r²SCAN+rVV10 run on one Au adatom on the Cu(100) surface biaxially compressed by 3% finished: distance to the nearest Cu atom (at the easiest hop's saddle) = 2.43 Å, height above the clean surface's outermost atom (at the easiest hop's saddle) = 2.05 Å, Bader charge (at the easiest hop's saddle) = -0.35 e, magnitude of its Hirshfeld spin moment (at the easiest hop's saddle) = 0.00 μB